First-principles data

densified glassy SiO$_{2}$ with a single Co interstitial, q = +1, mean over supercells | HSE06 on r2SCAN geometries (remark: not checked against measurements; the glass is a bond-switching model) | barrier to diffuse 10 Å from its lowest-energy site 0.66 eV